DFT results

| formula | space group | system | functional | result | measured |
|---|---|---|---|---|---|
| monoclinic KLiPb2S3 | Cm, No. 8 | - | PBEsol | density 4.340 g/cm³; mean distance to the nearest neighbour 2.590 Å; lattice constant a 13.77 Å; lattice constant b 4.203 Å; β of the conventional cell 106.9 °; mean distance from the K site to its 4 nearest neighbours 3.042 Å | - |
| trigonal CdTiN2 | P3m1, No. 156 | - | rVV10 | hole mass (harmonic mean over directions) 0.382 m_e | - |
| Nb3W | Immm | - | PET-OMat-S (machine-learned potential) | shear modulus (Hill average) 29.67 GPa; Young's modulus (Hill average) 84.70 GPa; Poisson's ratio (Hill average) 0.427; longitudinal speed of sound in a polycrystal 4.637 km/s; transverse speed of sound in a polycrystal 1.653 km/s; elastic Debye temperature 214.6 K | - |
| β-Ga2Se3 | Cc, No. 9 | applied [100]–[010] shear of +5.4% | HSE06 | computed smallest direct gap 2.080 eV | unstrained Ga2Se3 (β, Cc): band gap = 1.98 eV (300 K, electrical) |